First-principles data

Compound & Symmetry & Case & Method & Remark & Result \\
\hline
lanthanum monofluoride & P3̄m1, #164 & spin-paired calculation & r²SCAN & - & formation energy -2.68 eV/atom \\
Ba3CdZnSc2As2O5 & I-4m2 & (001) surface & r²SCAN & may be polar & surface energy 0.95 J/m2 \\
Mn2Al2O7 & P-1 & - & r²SCAN & - & largest atomic moment 2.45 μB; magnetisation 0.00 T; lead of parallel spins over the best other order -28 meV per magnetic atom \\
Ta₆Co₆Si & P6₃/mmc, #194 & - & r²SCAN & - & bulk modulus 254 GPa \\